Formula, Space group, Theory, Mass density [g cm⁻³], Average nearest-neighbor distance ⟨d_NN⟩ [Å], Lattice parameter along the a axis [Å], Lattice parameter c [Å], Mean distance between the tin site and the 6 closest atoms [Å]
Sn3Se4Te2, #156, r2SCAN+D3(BJ), 6.114, 2.797, 3.992, 18.25, 2.924